MACE-MPA-0 (machine-learned potential) predicts that Hf2TaN3 (Cm) has an energy of formation of -1.28 eV/atom.